Simulation summary

Q: What does GGA-PBEsol give for a neutral vacant O site (site 4 of 9) in YAM (yttrium aluminium monoclinic) (60-atom supercell, elemental reference states)?
A: The defect formation energy is 6.1 eV.

Task: estimate the LDA+U result for a substitutional Re impurity at the Sc site in 2H-CuScO₂ (space group #194) (doped with 12.5% rhenium).
Answer: net spin magnetic moment per cell 2 μB and largest atomic spin magnetic moment 1.432 μB